First-principles data

1. VTaO5(100) slab in Pmn21, 5.6 Å film: HSEsol ionization potential (IP) 7.52 eV
2. Ga2In3P2As3(11-20) slab in R3m, 4.2 Å film: PBE ionization potential (IP) 5.31 eV